Computed values

Ca2Au6Sb (P-3m1), (10-10) surface, 11.0 Å film by HISS -> electron work function 3.8 eV
NbMo4Cr (P4/mmm) by MACE-MPA-0 (machine-learned potential) -> elastic stiffness c44 76.00 GPa, Poisson's ratio ν_H in the Hill approximation 0.340, longitudinal wave velocity of the polycrystalline aggregate 6.746 km s⁻¹, S-wave velocity of the polycrystalline material 3.320 km s⁻¹, Debye temperature derived from elastic moduli 445.1 K
YSc6N7 (Immm), neutral Sc vacancy (site 2 of 3), relative to the pure elements, supercell of 28 atoms by PET-OMat-S+D3(BJ) (machine-learned potential) -> defect formation energy 9.9 eV
ordered SnS1.5Se0.5 (P3m1) by r2SCAN+D3(BJ) -> cell length a 3.700 Å, unit-cell parameter c 12.06 Å